Simulation summary

When the Be_B defect (6-fold site) in α-B (dopant: Be, 2.08%) is calculated with DFT (PBEsol), the unit-cell parameter a is 4.868 Å, the cell parameter along the c axis is 12.60 Å, the ⟨d⟩ from the doped site to its 6 NNs is 1.844 Å and the volume change per atom is 0.807 %.
We ran r2SCAN meta-GGA on Ca substituting for Y (site 1 of 2) in Y2Te3 in Fddd (1 in 16) and found that its unit-cell parameter a is 8.748 Å, its lattice constant b is 12.34 Å, its cell parameter along the c axis is 26.25 Å, its ⟨d⟩ from the doped site to its 6 NNs is 3.154 Å and its volume change per atom is -0.049 %.
We ran r2SCAN meta-GGA on the S_F defect in HfTiF6 in Fm-3m, cubic (sublattice concentration 1/24) and found that its unit-cell parameter a is 8.069 Å, its ⟨d⟩ from the doped site to its 2 NNs is 2.366 Å and its volume change per atom is -4.163 %.
We ran DFT (PBEsol) on a thin film exposing the (010) face of NaGaO2 (thickness: approx. 7 Å) and found that its unit-cell parameter a is 5.309 Å, its lattice constant b is 5.533 Å, its avg. NN distance rNN is 1.906 Å and its separation of the outermost nuclei along the surface normal is 5.959 Å.